1. beta-N4Si3 (No. 176), N self-interstitial, charge +2, spin 1/2, about Cs symmetry, nucleus: Si with 4 N at 1.67 to 1.94 Å, 2.68 Å from the atom with the most spin: HSE (remark: the isotropic part lacks core polarization) ²⁹Si principal hyperfine coupling constant (smallest in magnitude) -30.0 MHz, intermediate-magnitude principal value of the ²⁹Si hyperfine tensor -30.2 MHz, largest-magnitude principal component of A(²⁹Si) -51.9 MHz
2. diamond cubic Si (No. 227), C at an interstitial site paired with H at an interstitial site, charge 0, spin 1/2, about C1 symmetry, nucleus: Si with 1 C at 1.91 Å and 3 Si at 2.32 to 2.44 Å, 2.77 Å from the atom with the most spin: HSE (remark: the isotropic part lacks core polarization) ²⁹Si principal hyperfine coupling constant (smallest in magnitude) -39.7 MHz, intermediate-magnitude principal value of the ²⁹Si hyperfine tensor -40.8 MHz, largest-magnitude principal component of A(²⁹Si) -43.2 MHz
3. α-quartz O2Si, N on the O site, charge 0, spin 1/2, about C1 symmetry, nucleus: Si with 3 O at 1.61 to 1.62 Å and 1 N at 1.70 Å, 1.7 Å from the atom with the most spin, mean of 2 alike: HSE (remark: the isotropic part lacks core polarization) ²⁹Si principal hyperfine coupling constant (smallest in magnitude) 36.8 MHz, intermediate-magnitude principal value of the ²⁹Si hyperfine tensor 38.4 MHz, largest-magnitude principal component of A(²⁹Si) 39.9 MHz
4. 4H-SiC (P63mc), F on C's site next to a vacancy of Si, 4H polytype, charge -2, spin 1/2, on the hexagonal site of Si and the quasi-cubic site of C, about C1 symmetry, nucleus: Si with 4 C at 1.83 to 1.92 Å, 1.83 Å from the atom with the most spin: HSE (remark: the isotropic part lacks core polarization) ²⁹Si principal hyperfine coupling constant (smallest in magnitude) 30.1 MHz, intermediate-magnitude principal value of the ²⁹Si hyperfine tensor 31.0 MHz, largest-magnitude principal component of A(²⁹Si) 33.3 MHz